Relaxed structures from a DFT study of Ga on Mg's site next to interstitial H in MgO (Fm-3m)

They can include metastable forms and reference structures, such as a clean host or a free molecule. Learned potentials proposed many of the starting structures, and made any amorphous part.

A periodic cell (GaHMg79O80, charge -2), relaxed in DD-r2SCAN (33.3% exact exchange):
161
Lattice="4.1658 8.3316 -8.3316 8.3316 8.3316 4.1658 8.3316 -8.3316 4.1658" pbc="T T T"
Mg 4.179 8.339 -8.308
Mg 6.219 8.339 -6.26
Mg 4.147 6.222 -6.228
O 6.242 6.225 -6.233
O 8.328 8.327 -6.243
O 12.228 2.21 -4.291
O 8.318 2.086 -4.174
Mg 10.343 2.098 -4.186
O 6.246 4.163 -4.157
Mg 8.317 4.183 -4.166
O 10.36 4.212 -4.171
Mg 6.234 6.245 -4.159
O 8.316 6.259 -4.165
Mg 10.401 6.256 -4.172
O 12.461 6.296 -4.164
Mg 8.316 8.342 -4.172
O 10.406 8.335 -4.164
Mg 12.482 8.341 -4.165
Mg 10.415 10.418 -4.163
O 12.506 10.418 -4.157
O 10.417 12.5 -4.165
Mg 12.49 12.497 -4.167
O 12.485 14.558 -4.163
Mg 4.15 4.146 -4.144
O 4.161 6.208 -4.124
O 6.238 8.316 -4.144
O 8.371 10.416 -4.119
H 13.529 1.031 -3.118
O 2.059 2.053 -2.369
Mg 6.252 0.011 -2.076
O 8.332 -0.003 -2.083
Mg 10.395 -0.02 -2.069
O 6.287 2.084 -2.1
Mg 8.337 2.084 -2.087
O 10.396 2.078 -2.076
Mg 12.509 2.058 -2.097
O 4.157 4.147 -2.06
Mg 6.24 4.152 -2.063
O 8.332 4.168 -2.083
Mg 10.42 4.16 -2.101
O 12.492 4.168 -2.08
Mg 14.591 4.188 -2.093
O 6.246 6.241 -2.077
Mg 8.327 6.247 -2.085
O 10.411 6.244 -2.09
Mg 12.503 6.251 -2.089
Mg 6.245 8.318 -2.078
O 8.326 8.325 -2.087
Mg 10.412 8.317 -2.095
O 12.499 8.34 -2.089
Mg 14.582 8.343 -2.068
Mg 8.329 10.413 -2.085
O 10.425 10.412 -2.1
Mg 12.509 10.416 -2.086
O 14.587 10.418 -2.087
Mg 10.406 12.503 -2.089
O 12.497 12.489 -2.085
Mg 14.576 12.495 -2.071
O 16.652 12.496 -2.085
Mg 4.112 2.07 -2.021
O 14.582 6.298 -2.049
O 12.358 -0.146 -1.939
O 14.701 2.21 -1.814
O 2.207 -0.275 -0.125
Mg 10.419 10.412 -0.09
Mg 6.258 -2.089 0.005
O 8.332 -2.089 -0.001
Mg 10.413 -2.097 0.011
Mg 4.183 0.01 -0.01
O 6.294 -0.032 0.005
Mg 8.338 -0.016 0.008
O 10.382 -0.002 0.029
Mg 12.478 -0.024 0.025
O 4.455 2.056 0.031
Mg 6.342 2.085 0.005
O 8.355 2.085 0.005
Mg 10.419 2.076 -0.01
O 12.48 2.078 0.018
Mg 4.113 4.11 0.016
O 6.288 4.19 0.005
Mg 8.343 4.18 -0.003
O 10.417 4.157 -0.014
Mg 12.509 4.163 -0.009
O 14.579 4.214 0.049
Mg 16.655 4.164 -0.004
Mg 6.248 6.244 0.005
Mg 10.421 6.241 -0.013
O 8.335 6.252 -0.005
O 12.499 6.251 -0.006
Mg 14.579 6.259 0.008
O 16.665 6.253 0.001
Mg 18.746 6.25 0.001
Mg 8.34 8.334 -0.002
O 10.417 8.297 -0.048
Mg 12.497 8.341 -0.002
O 14.589 8.339 0.002
Mg 16.662 8.325 -0.001
O 18.728 8.319 0.001
O 12.526 10.413 -0.032
Mg 14.575 10.417 0.014
Ga 1.986 1.986 0.098
Mg 14.587 2.097 0.07
O 10.418 6.196 2.033
Mg 6.25 -4.168 2.088
Mg 10.403 -4.223 2.142
O 8.327 -4.139 2.058
Mg 4.157 -2.078 2.073
O 6.245 -2.079 2.083
Mg 8.338 -2.081 2.087
O 10.41 -2.051 2.07
Mg 12.481 -2.103 2.106
Mg 6.246 0.005 2.079
O 8.33 0.008 2.093
Mg 10.408 0.004 2.079
O 12.493 0.002 2.092
Mg 4.182 2.095 2.073
O 6.295 2.086 2.121
Mg 8.341 2.085 2.094
O 10.411 2.085 2.086
Mg 12.49 2.082 2.081
O 14.569 2.081 2.092
O 4.195 4.196 2.088
Mg 6.254 4.17 2.075
O 8.341 4.164 2.084
Mg 10.419 4.158 2.063
O 12.497 4.158 2.082
Mg 14.58 4.181 2.091
O 16.658 4.164 2.082
Mg 16.659 6.242 2.084
O 18.713 6.219 2.083
O 6.258 6.257 2.086
Mg 8.344 6.255 2.087
Mg 12.494 6.252 2.086
O 14.585 6.257 2.087
O 8.329 8.327 2.081
Mg 10.428 8.341 2.064
O 12.526 8.328 2.057
O 16.633 2.079 4.121
O 18.745 4.179 4.135
Mg 8.342 -4.145 4.154
O 10.389 -3.878 4.196
Mg 10.414 -1.99 4.169
O 12.522 -2.046 4.17
O 10.414 0.029 4.169
Mg 12.511 0.007 4.167
O 14.585 0 4.161
Mg 10.416 2.087 4.165
O 12.489 2.083 4.153
Mg 14.58 2.083 4.158
O 10.416 4.146 4.164
Mg 12.512 4.158 4.165
O 14.586 4.161 4.161
Mg 16.675 4.162 4.165
Mg 10.429 6.172 4.151
O 12.542 6.197 4.164
Mg 12.5 -2.077 6.241
O 12.497 0.008 6.248
Mg 12.49 2.086 6.237
O 14.531 2.084 6.198
Mg 16.677 2.094 6.23
Mg 14.589 0.01 6.253

A periodic cell (GaHMg79O80, charge +2), relaxed in r2SCAN:
161
Lattice="4.2038 8.4076 -8.4076 8.4076 8.4076 4.2038 8.4076 -8.4076 4.2038" pbc="T T T"
O 8.409 4.203 -6.302
Mg 4.202 6.275 -6.305
O 6.302 6.314 -6.301
O 8.398 8.411 -6.302
O 8.395 12.6 -6.311
Mg 6.379 8.334 -6.124
O 8.411 2.102 -4.192
Mg 10.478 2.108 -4.224
Mg 4.204 4.201 -4.206
O 6.306 4.201 -4.199
Mg 8.407 4.202 -4.203
O 10.524 4.19 -4.199
O 4.209 6.317 -4.216
Mg 6.31 6.275 -4.171
O 8.41 6.304 -4.2
Mg 10.512 6.308 -4.204
O 12.611 6.303 -4.196
O 6.307 8.406 -4.164
Mg 8.438 8.403 -4.171
O 10.512 8.407 -4.203
O 8.395 10.504 -4.216
Mg 10.514 10.509 -4.203
O 10.505 12.608 -4.207
Mg 12.604 12.594 -4.206
O 12.608 14.721 -4.2
O 12.659 2.055 -4.143
O 12.659 0.061 -2.15
O 8.41 0.008 -2.101
Mg 10.477 -0.02 -2.097
O 2.095 2.106 -2.093
Mg 4.215 2.107 -2.116
O 6.299 2.1 -2.097
Mg 8.379 2.1 -2.103
O 10.601 2.089 -2.115
Ga 12.618 2.095 -2.109
O 14.651 2.054 -2.149
O 12.624 4.114 -2.114
O 4.2 4.207 -2.101
Mg 6.306 4.201 -2.099
O 8.42 4.19 -2.102
Mg 10.498 4.216 -2.104
Mg 14.731 4.236 -2.095
O 6.308 6.3 -2.095
Mg 8.411 6.303 -2.097
O 10.523 6.294 -2.103
Mg 12.612 6.338 -2.103
O 14.7 6.302 -2.099
Mg 16.81 6.31 -2.102
Mg 6.309 8.404 -2.085
O 8.412 8.407 -2.098
Mg 10.515 8.412 -2.101
O 12.611 8.412 -2.101
Mg 14.71 8.413 -2.102
O 16.807 8.408 -2.102
Mg 8.41 10.512 -2.098
O 10.507 10.512 -2.107
Mg 12.611 10.509 -2.104
O 14.713 10.509 -2.097
Mg 16.808 10.509 -2.102
Mg 10.507 12.608 -2.104
O 12.613 12.611 -2.105
Mg 14.714 12.595 -2.092
O 12.624 2.09 -0.09
Mg 2.174 2.285 -0.073
Mg 20.837 8.334 -0.073
O 10.509 -4.198 -0.005
Mg 6.311 -2.106 0.001
O 8.41 -2.101 -0.003
Mg 10.507 -2.1 -0.005
O 2.098 0.002 0.004
Mg 4.275 0.007 0.009
O 6.312 0.003 0.004
Mg 8.407 -0.002 0.002
O 10.524 0.007 -0.017
Mg 12.605 -0.019 0.031
O 4.193 2.105 0.005
Mg 6.318 2.109 0
O 8.421 2.101 -0.014
Mg 10.498 2.1 0.012
Mg 14.731 2.108 0.032
Mg 4.232 4.237 -0.004
O 6.31 4.203 0.001
Mg 8.41 4.203 -0.001
O 10.522 4.196 -0.007
Mg 12.612 4.218 0.015
O 14.704 4.19 -0.013
Mg 16.812 4.201 0.002
Mg 6.309 6.306 0
O 8.414 6.304 0.001
Mg 10.51 6.303 -0.005
O 12.607 6.299 -0.006
Mg 14.709 6.309 0.004
O 16.803 6.299 0
Mg 18.883 6.275 -0.005
Mg 8.402 8.407 -0.012
O 10.508 8.41 -0.006
Mg 12.614 8.412 -0.005
O 14.705 8.407 0.007
Mg 16.795 8.404 -0.003
O 18.877 8.406 -0.001
Mg 10.511 10.52 -0.016
O 12.606 10.51 0.003
Mg 14.708 10.509 -0.001
H 1.539 0.563 0.563
Mg 10.502 8.415 2.03
Mg 6.306 -4.203 2.098
O 8.412 -4.213 2.111
Mg 10.513 -4.169 2.071
Mg 4.219 -2.117 2.107
O 6.307 -2.102 2.103
Mg 8.409 -2.094 2.098
O 10.511 -2.093 2.094
Mg 12.612 -2.098 2.106
Mg 6.322 -0.001 2.111
O 8.413 0.002 2.099
Mg 10.507 0.001 2.104
O 12.611 0.011 2.097
Mg 4.233 2.103 2.104
O 6.308 2.1 2.097
Mg 8.411 2.1 2.103
O 10.525 2.101 2.09
Mg 12.612 2.101 2.133
O 14.703 2.105 2.099
Mg 6.309 4.201 2.101
O 8.414 4.202 2.1
Mg 10.51 4.197 2.1
O 12.609 4.196 2.097
Mg 14.713 4.208 2.107
O 16.811 4.204 2.098
O 6.304 6.305 2.104
Mg 8.405 6.289 2.088
O 10.505 6.324 2.122
Mg 12.607 6.309 2.107
O 14.704 6.308 2.105
Mg 16.806 6.302 2.103
O 18.927 6.316 2.094
O 8.405 8.412 2.111
O 12.586 8.412 2.125
Mg 14.713 8.406 2.1
Mg 8.401 -4.171 4.183
O 10.509 -4.163 4.203
Mg 10.511 -2.081 4.2
O 12.614 -2.095 4.205
Mg 8.41 0.006 4.204
O 10.509 0.003 4.203
Mg 12.605 0.002 4.204
O 14.713 0.002 4.204
O 8.409 2.101 4.2
Mg 10.508 2.098 4.208
O 12.614 2.103 4.21
Mg 14.713 2.105 4.204
O 16.815 2.102 4.203
O 10.509 4.195 4.206
Mg 12.615 4.198 4.209
O 14.71 4.206 4.206
Mg 16.813 4.207 4.197
Mg 10.502 6.231 4.212
O 12.589 6.326 4.211
Mg 14.68 -0.004 6.277
O 14.725 2.098 6.317
Mg 16.814 2.105 6.276

A periodic cell (GaHMg79O80), relaxed in r2SCAN:
161
Lattice="4.2038 8.4076 -8.4076 8.4076 8.4076 4.2038 8.4076 -8.4076 4.2038" pbc="T T T"
Mg 6.311 8.349 -6.361
O 8.403 4.208 -6.295
Mg 4.193 6.288 -6.314
O 6.302 6.301 -6.302
O 8.398 12.598 -6.306
O 8.678 10.411 -4.304
O 8.405 2.106 -4.196
Mg 10.498 2.103 -4.21
Mg 4.194 4.197 -4.205
O 6.303 4.206 -4.199
Mg 8.406 4.208 -4.202
O 10.505 4.205 -4.204
O 4.204 6.297 -4.207
Mg 6.307 6.282 -4.201
O 8.399 6.317 -4.208
Mg 10.522 6.303 -4.207
O 6.284 8.435 -4.225
Mg 8.477 8.411 -4.22
O 10.565 8.365 -4.212
Mg 10.597 10.499 -4.214
O 10.53 12.616 -4.209
Mg 12.557 2.106 -2.157
Mg 6.303 0.004 -2.096
O 8.407 0.001 -2.104
Mg 10.496 -0.015 -2.11
O 12.612 -0.002 -2.1
O 2.103 2.103 -2.096
Mg 4.202 2.104 -2.1
O 6.304 2.107 -2.097
Mg 8.405 2.103 -2.105
O 10.508 2.1 -2.103
O 14.692 2.079 -2.072
O 4.2 4.202 -2.099
Mg 6.303 4.205 -2.097
O 8.405 4.209 -2.104
Mg 10.503 4.217 -2.106
O 12.593 4.2 -2.119
Mg 14.698 4.273 -2.097
O 6.3 6.314 -2.108
Mg 8.404 6.315 -2.104
O 10.502 6.31 -2.106
Mg 12.607 6.328 -2.106
Mg 16.809 6.307 -2.091
O 14.708 6.359 -2.144
O 8.394 8.406 -2.113
Mg 10.511 8.418 -2.107
O 12.612 8.42 -2.104
Mg 14.709 8.423 -2.109
O 16.812 8.41 -2.087
Mg 8.36 10.486 -2.147
O 10.524 10.505 -2.093
Mg 12.612 10.511 -2.093
O 14.702 10.515 -2.088
Mg 16.799 10.51 -2.085
Mg 10.496 12.591 -2.119
O 12.613 12.61 -2.102
Mg 14.711 12.608 -2.102
Ga 14.553 1.94 -0.16
O 14.613 4.472 -0.097
Mg 6.304 -2.113 -0.011
O 8.406 -2.112 -0.01
Mg 10.49 -2.125 -0.008
Mg 12.555 -0.061 0.003
O 2.1 0.003 -0.001
Mg 4.213 -0.005 -0.007
O 6.31 -0.001 -0.003
Mg 8.406 -0.01 -0.009
O 10.508 -0.003 -0.009
Mg 2.107 2.104 -0.019
O 4.199 2.099 0.012
Mg 6.32 2.102 -0.006
O 8.422 2.103 -0.016
Mg 10.493 2.105 -0.005
O 12.641 2.079 -0.023
Mg 4.201 4.2 0.009
O 6.306 4.205 -0.002
Mg 8.41 4.209 -0.003
O 10.521 4.199 -0.008
Mg 16.769 4.155 -0.022
Mg 12.614 4.276 -0.016
Mg 6.303 6.296 0.017
O 8.408 6.304 -0.002
Mg 10.5 6.323 -0.003
O 16.823 6.32 -0.002
Mg 18.906 6.288 0.001
O 12.564 6.363 -0.004
Mg 14.701 6.391 -0.008
Mg 8.399 8.415 0.007
O 10.494 8.418 0.001
Mg 12.593 8.426 0.001
O 14.708 8.433 0.004
Mg 16.816 8.409 0.003
O 18.92 8.408 0.007
Mg 10.494 10.511 -0.008
O 12.607 10.516 0.009
Mg 14.707 10.514 0.007
H 15.394 2.78 0.681
Mg 6.304 -4.197 2.105
O 8.406 -4.209 2.105
Mg 10.504 -4.207 2.098
Mg 4.213 -2.108 2.096
O 6.308 -2.104 2.098
Mg 8.408 -2.11 2.094
O 10.508 -2.112 2.096
Mg 12.606 -2.113 2.111
O 4.201 -0.019 2.083
Mg 6.328 -0.006 2.094
O 8.424 -0.008 2.088
Mg 10.507 -0.007 2.103
O 12.594 -0.021 2.096
Mg 4.275 2.086 2.105
O 6.365 2.097 2.055
Mg 8.426 2.1 2.085
O 10.526 2.099 2.086
Mg 6.314 4.197 2.109
O 8.423 4.204 2.094
Mg 10.518 4.204 2.095
O 12.608 4.194 2.09
Mg 14.689 4.157 2.056
O 16.791 4.18 2.08
O 6.306 6.29 2.113
Mg 8.408 6.302 2.102
O 10.508 6.307 2.102
Mg 12.615 6.312 2.096
O 14.704 6.322 2.111
Mg 16.795 6.29 2.085
O 18.911 6.296 2.102
O 8.409 8.404 2.112
Mg 10.507 8.408 2.098
O 12.606 8.418 2.108
Mg 14.697 0.002 2.172
Mg 12.615 2.087 2.17
O 14.612 2.002 2.372
O 8.412 -6.309 4.204
Mg 8.406 -4.197 4.198
O 10.507 -4.215 4.215
O 8.416 -2.112 4.196
Mg 10.51 -2.096 4.198
O 12.608 -2.11 4.207
Mg 8.423 -0.013 4.199
O 10.509 0.005 4.193
Mg 12.607 -0.006 4.225
O 8.434 2.101 4.196
Mg 10.506 2.104 4.213
O 16.819 2.097 4.223
Mg 8.415 4.208 4.199
O 10.511 4.206 4.202
Mg 12.616 4.199 4.208
O 14.704 4.211 4.222
Mg 16.795 4.185 4.192
O 18.908 4.2 4.198
O 8.413 6.307 4.206
Mg 10.512 6.293 4.19
O 12.604 6.302 4.2
Mg 8.401 8.397 4.196
O 14.707 -0.047 4.261
O 12.566 2.099 4.26
Mg 14.701 2.092 4.291
Mg 14.71 -0.018 6.323
O 14.71 2.1 6.333
Mg 16.819 2.099 6.308

A periodic cell (GaHMg79O80, charge -2), relaxed in r2SCAN:
161
Lattice="4.2038 8.4076 -8.4076 8.4076 8.4076 4.2038 8.4076 -8.4076 4.2038" pbc="T T T"
Mg 4.223 8.422 -8.383
Mg 4.185 6.28 -6.285
O 6.299 6.282 -6.29
Mg 6.276 8.422 -6.323
O 8.404 8.404 -6.301
O 12.333 2.231 -4.332
O 8.393 2.104 -4.212
Mg 10.434 2.116 -4.223
Mg 4.189 4.185 -4.183
O 6.303 4.201 -4.196
Mg 8.393 4.222 -4.204
O 10.453 4.251 -4.209
O 4.2 6.264 -4.162
Mg 6.291 6.305 -4.199
O 8.391 6.317 -4.203
Mg 10.496 6.312 -4.21
O 12.577 6.349 -4.203
O 6.295 8.393 -4.181
Mg 8.392 8.418 -4.21
O 10.501 8.411 -4.202
Mg 12.595 8.416 -4.203
O 8.449 10.511 -4.154
Mg 10.509 10.513 -4.2
O 12.619 10.512 -4.195
O 10.512 12.613 -4.203
Mg 12.603 12.611 -4.205
O 12.599 14.691 -4.201
H 13.656 1.044 -3.149
O 2.085 2.078 -2.377
Mg 6.309 0.01 -2.096
O 8.407 -0.003 -2.101
Mg 10.489 -0.02 -2.088
O 6.343 2.103 -2.119
Mg 8.412 2.103 -2.105
O 10.489 2.097 -2.095
Mg 12.629 2.076 -2.123
O 4.197 4.187 -2.081
Mg 6.298 4.192 -2.084
O 8.407 4.207 -2.102
Mg 10.515 4.197 -2.12
O 12.607 4.206 -2.101
Mg 14.725 4.221 -2.112
O 6.304 6.299 -2.096
Mg 8.403 6.304 -2.104
O 10.506 6.301 -2.108
Mg 12.617 6.306 -2.108
O 14.715 6.352 -2.07
Mg 6.302 8.394 -2.097
O 8.403 8.401 -2.104
Mg 10.507 8.393 -2.113
O 12.614 8.415 -2.108
Mg 14.715 8.417 -2.088
Mg 8.406 10.508 -2.102
O 10.52 10.507 -2.116
Mg 12.623 10.511 -2.104
O 14.72 10.512 -2.106
Mg 10.501 12.618 -2.108
O 12.611 12.603 -2.104
Mg 14.709 12.61 -2.09
O 16.803 12.609 -2.104
O 12.467 -0.15 -1.954
Mg 4.157 2.091 -2.047
O 14.837 2.231 -1.824
O 2.229 -0.283 -0.128
Mg 10.514 10.507 -0.084
Mg 6.313 -2.108 0.005
O 8.407 -2.107 -0.001
Mg 10.508 -2.115 0.01
Mg 4.217 0.011 -0.01
O 6.348 -0.03 0.005
Mg 8.412 -0.016 0.008
O 10.475 -0.002 0.031
Mg 12.593 -0.023 0.024
O 4.482 2.081 0.025
Mg 6.394 2.104 0.005
O 8.428 2.104 0.005
Mg 10.514 2.095 -0.011
O 12.593 2.097 0.018
Mg 4.157 4.155 0.014
O 6.343 4.228 0.005
Mg 8.419 4.217 -0.003
O 10.511 4.194 -0.015
Mg 12.623 4.199 -0.009
Mg 16.807 4.201 -0.004
Mg 6.306 6.302 0.005
O 8.411 6.31 -0.005
Mg 10.516 6.298 -0.012
O 12.613 6.307 -0.006
Mg 14.712 6.315 0.008
O 16.817 6.309 0.001
Mg 18.918 6.308 0.002
Mg 8.416 8.41 -0.001
O 10.513 8.375 -0.045
Mg 12.612 8.415 -0.002
O 14.722 8.414 0.002
Mg 16.814 8.4 -0.001
O 18.898 8.395 0
O 12.64 10.508 -0.031
Mg 14.709 10.511 0.012
Ga 2.017 2.017 0.085
Mg 14.72 2.115 0.074
O 14.712 4.252 0.051
Mg 6.307 -4.207 2.107
O 8.404 -4.177 2.076
Mg 4.194 -2.096 2.091
O 6.302 -2.098 2.103
Mg 8.413 -2.101 2.106
O 10.505 -2.071 2.089
Mg 12.597 -2.12 2.123
Mg 6.302 0.005 2.099
O 8.405 0.007 2.113
Mg 10.502 0.003 2.098
O 12.607 0.002 2.111
Mg 4.215 2.115 2.092
O 6.348 2.105 2.139
Mg 8.415 2.104 2.113
O 10.505 2.103 2.105
Mg 12.603 2.101 2.1
O 14.703 2.1 2.113
O 4.233 4.234 2.106
Mg 6.311 4.208 2.095
O 8.415 4.201 2.103
Mg 10.514 4.195 2.082
O 12.611 4.195 2.101
Mg 14.713 4.219 2.11
O 16.809 4.201 2.103
O 6.316 6.315 2.105
Mg 8.421 6.313 2.107
O 10.512 6.252 2.051
Mg 12.607 6.308 2.105
O 14.718 6.314 2.107
Mg 16.811 6.299 2.103
O 18.882 6.275 2.102
O 8.407 8.404 2.1
Mg 10.524 8.418 2.087
O 12.641 8.405 2.075
Mg 10.5 -4.255 2.155
Mg 8.419 -4.188 4.192
O 10.49 -3.927 4.229
O 12.636 -2.066 4.208
Mg 10.509 -2.014 4.207
O 10.508 0.027 4.207
Mg 12.625 0.006 4.205
O 14.719 0 4.199
Mg 10.51 2.105 4.203
O 12.602 2.102 4.191
Mg 14.714 2.102 4.198
O 16.787 2.099 4.162
O 10.51 4.183 4.202
Mg 12.626 4.196 4.203
O 14.72 4.198 4.2
Mg 16.827 4.2 4.204
O 18.916 4.217 4.175
Mg 10.523 6.227 4.19
O 12.657 6.252 4.202
Mg 12.615 -2.097 6.299
O 12.61 0.007 6.304
Mg 14.722 0.011 6.311
Mg 12.604 2.105 6.293
O 14.662 2.103 6.255
Mg 16.83 2.113 6.292
